Computed values

Task: estimate the r2SCAN meta-GGA result for the (110) Cu2ZnSiTeSe3 surface (space group Cm) (terminated by half a layer of Zn, with Te beneath and, on the other side, terminated by half a layer of Zn, with Se beneath).
Answer: mean surface excess energy per unit area 0.41 J m-2 and isotropic part of the mean tensile surface stress 0.4 N/m

Task: estimate the r2SCAN meta-GGA result for the (001) surface of SmCu2Ge2 (space group I4/mmm) (ending in Sm over Ge).
Answer: work function Φ 2.30 eV

Q: What does r2SCAN meta-GGA give for Mn at infinite dilution in Fe2AlB2 MAB phase (remark: it replaces Fe; with a chemical potential of -0.69 eV for the replaced atom)?
A: The solution energy relative to the elemental solute is -0.73 eV.

Task: estimate the r2SCAN meta-GGA result for the (110) AgAu3Zn2 surface (space group Cmmm) (Ag-terminated, with Au beneath and, on the other side, Au-terminated, with Zn, Au and Zn beneath).
Answer: mean surface excess energy per unit area 0.95 J m-2 and isotropic part of the mean tensile surface stress 1.7 N/m

Task: estimate the r2SCAN meta-GGA result for the (110) surface of La3Co2B2N3 (space group I4/mmm) (ending in 2 Co over La3B2N3 and, on the other side, ending in La3B2N3 over 2 Co).
Answer: mean surface excess energy per unit area 1.24 J m-2 and isotropic part of the mean tensile surface stress 2.0 N/m

Task: estimate the r²SCAN+U result for a disordered solid solution of CaFe0.5V0.5O3 (space group Pnma).
Answer: average volume per atom 11.2 Å3/atom

Task: estimate the r2SCAN meta-GGA result for the (100) Ca2V2O7 surface (space group P-1) (O-terminated, with O and O beneath, from the bulk band edges).
Answer: conduction band minimum below the vacuum level 4.17 eV

Q: What does r2SCAN meta-GGA give for the (101) Cu2InGaSe4 surface (space group I-4) (Se-terminated, with In, Se and Ga beneath, from the bulk band edges)?
A: The IP is 5.10 eV.

Q: What does r²SCAN with HSE06 band edges give for Ga on Sn's site in SnS2 (space group Fd-3m)?
A: The luminescence band width at 300 K for capture of an electron by the defect with charge 0 is 0.45 eV.

Task: estimate the HSE06 hybrid DFT result for the (10-10) SiO2 surface (space group P6322) (terminated by half a layer of O, with Si2O beneath, from the bulk band edges).
Answer: conduction band minimum below the vacuum level 2.07 eV
Measurements on SiO2 (amorphous) find an electron affinity of 0.9 eV (300 K, approximate).

Q: What does r²SCAN with HSE06 band edges give for a missing N atom (V_N) in Li8N2Te (space group I41md)?
A: The ZPL (e⁻ capture at q = +2) is 2.41 eV, the Franck–Condon shift for electron capture at charge +2 is 0.58 eV, the average phonon energy ⟨ħω⟩ for electron trapping at a defect of charge +2 is 57 meV, the lower-bound estimate of the Huang–Rhys parameter S for electron trapping in charge state +2 is 10.1, the classical energy barrier to non-radiative electron capture by the defect in charge state +2 is 1.45 eV and the luminescence band maximum for radiative capture of an electron by the defect with charge +2 is 1.83 eV.

Task: estimate the r2SCAN meta-GGA result for Mn2CrO5 (space group P-1).
Answer: net magnetization 0.50 Bohr magnetons per atom